| Compound | System | Method | Remark | Adsorption energy (negative if bound) [eV] |
|---|---|---|---|---|
| Ti(CH3)Cl3 adsorbed on Al-terminated γ-TiAl(110) precovered with 6.6 C2H5 per nm² | 1.37 nm² cell | RPBE//rev-vdW-DF2 | the same calculation in rev-vdW-DF2 missed its lab check on clean surfaces; the surface itself rearranges; an adsorbed state may be short-lived; may include a further rebuilding of the surface | 0.27 |